## ZrTiAu (Imma), on the lattice of ZrTiIr
DFT-HSE06 results
average DOS within approximately ±0.2 eV of the Fermi level: 0.989 states/eV per atom

## cubic CaYCuAl (F4̄3m), lattice fixed to that of CaYCuGa
DFT-r2SCAN results
average DOS within approximately ±0.2 eV of the Fermi level: 0.539 states/eV per atom
average v_F: 5.227 10⁵ m/s
unscreened plasma energy averaged over polarisation directions: 4.743 eV
⟨ρλ⟩ (orientational average): 12.82 10⁻¹⁶ Ω m²

## orthorhombic Sc₃SeP₂ (Immm)
DFT-HSE06 results
average DOS within approximately ±0.2 eV of the Fermi level: 0.235 states/eV per atom
G_VRH: 71.03 GPa
polycrystalline Young's modulus (Hill): 172.3 GPa
ν_H: 0.213
longitudinal sound velocity v_l (polycrystalline): 6.981 km s⁻¹
transverse sound velocity v_t of the polycrystalline aggregate: 4.215 km s⁻¹

## cubic Mo₆PtAg (Pm3̄)
vdW-DF-C09 results
average DOS within approximately ±0.2 eV of the Fermi level: 0.874 states/eV per atom

## W3Ti (Fm-3m)
r2SCAN+SOC results
remark: doubtful
average DOS within approximately ±0.2 eV of the Fermi level: 0.792 states/eV per atom

## Sb (I4/mmm)
mBEEF results
average DOS within approximately ±0.2 eV of the Fermi level: 0.634 states/eV per atom
average v_F: 14.88 10⁵ m/s

## cubic VNi₂Sn (Fm3̄m), lattice fixed to that of NbNi₂Sn
LDA (VWN) results
average DOS within approximately ±0.2 eV of the Fermi level: 1.333 states/eV per atom
average v_F: 1.796 10⁵ m/s
degree of spin polarisation around E_F: 49.07 %
largest local magnetic moment (spin contribution): 0.686 μB

## orthorhombic Zr₄C₃N (Cmmm)
DFT (LDA) results
average DOS within approximately ±0.2 eV of the Fermi level: 0.200 states/eV per atom

## CaMg (Pm-3m), on the lattice of CaZn
DFT-HSE06 results
average DOS within approximately ±0.2 eV of the Fermi level: 0.690 states/eV per atom
average v_F: 6.608 10⁵ m/s

## tetragonal Ca₃PN₃ (P4/mmm)
DFT-r2SCAN results
average DOS within approximately ±0.2 eV of the Fermi level: 0.373 states/eV per atom

## trigonal CaScCu₂Si₂ (P3̄m1), lattice fixed to that of CaScCu₂Ga₂
DFT-PBEsol results
average DOS within approximately ±0.2 eV of the Fermi level: 0.343 states/eV per atom
unscreened plasma energy averaged over polarisation directions: 3.281 eV
basal-plane Drude plasma energy ħω_p: 3.771 eV
Drude plasma energy ħω_p along the c axis: 1.962 eV
⟨ρλ⟩ (orientational average): 24.09 10⁻¹⁶ Ω m²
bulk resistivity × MFP, basal plane: 18.86 10⁻¹⁶ Ω m²

## cubic Ba₃InO (Pm3̄m)
rSCAN results
average DOS within approximately ±0.2 eV of the Fermi level: 0.952 states/eV per atom

## hexagonal ZrAl₂ (P6/mmm)
DFT-r2SCAN results
average DOS within approximately ±0.2 eV of the Fermi level: 0.358 states/eV per atom
average v_F: 6.792 10⁵ m/s

## orthorhombic CoNiSi₂ (Pmn2₁)
WC results
average DOS within approximately ±0.2 eV of the Fermi level: 0.329 states/eV per atom

## Zn2Cu (P4/nmm), -1.2% biaxial strain in the (001) plane
DFT-PBEsol results
average DOS within approximately ±0.2 eV of the Fermi level: 0.219 states/eV per atom

## cubic ZrV₄W (F4̄3m)
DFT-r2SCAN results
average DOS within approximately ±0.2 eV of the Fermi level: 1.466 states/eV per atom
unscreened plasma energy averaged over polarisation directions: 2.760 eV
⟨ρλ⟩ (orientational average): 11.88 10⁻¹⁶ Ω m²

## Cu3Au-type MnPt₃, biaxially strained by +1.6% in the (110) plane
r2SCAN+rVV10 results
average DOS within approximately ±0.2 eV of the Fermi level: 0.733 states/eV per atom
average v_F: 4.611 10⁵ m/s
degree of spin polarisation around E_F: 19.40 %
largest local magnetic moment (spin contribution): 4.064 μB
measured: unstrained MnPt3 (Cu3Au type, Pm-3m): ordered moment = 3.6 μB (for Mn, 77 K, atomically ordered)

## orthorhombic W₂VSi₂Ge (Cmmm)
DFT-r2SCAN results
average DOS within approximately ±0.2 eV of the Fermi level: 0.641 states/eV per atom
unscreened plasma energy averaged over polarisation directions: 6.519 eV
⟨ρλ⟩ (orientational average): 7.515 10⁻¹⁶ Ω m²

## hexagonal ZrN (P6₃/mmc)
DFT-PBEsol results
average DOS within approximately ±0.2 eV of the Fermi level: 0.268 states/eV per atom
average v_F: 4.962 10⁵ m/s
G_VRH: 157.0 GPa
polycrystalline Young's modulus (Hill): 393.2 GPa
C11: 504.0 GPa
C12: 148.1 GPa
measured: ZrN (Fm-3m): shear modulus = 160 GPa; ZrN (fcc, Fm-3m): Young's modulus = 510 GPa

## IrCoSi2 (Pmn21)
SCAN results
average DOS within approximately ±0.2 eV of the Fermi level: 0.331 states/eV per atom

## Mn2Ge (P63/mmc), +3% shear strain between [0001] and [11-20]
HISS results
average DOS within approximately ±0.2 eV of the Fermi level: 0.458 states/eV per atom
degree of spin polarisation around E_F: -39.06 %
largest local magnetic moment (spin contribution): 4.502 μB

## orthorhombic TiTaNb₂ (Pmmm)
DFT-r2SCAN results
average DOS within approximately ±0.2 eV of the Fermi level: 1.561 states/eV per atom
average v_F: 4.080 10⁵ m/s
unscreened plasma energy averaged over polarisation directions: 7.333 eV
⟨ρλ⟩ (orientational average): 4.683 10⁻¹⁶ Ω m²

## tetragonal ScPtCu₂ (P4/mmm), under 10 GPa pressure
AM05 results
average DOS within approximately ±0.2 eV of the Fermi level: 0.632 states/eV per atom
average v_F: 4.028 10⁵ m/s

## tetragonal CaMg₂Pt₃ (P4/mmm)
HSE12 results
average DOS within approximately ±0.2 eV of the Fermi level: 0.226 states/eV per atom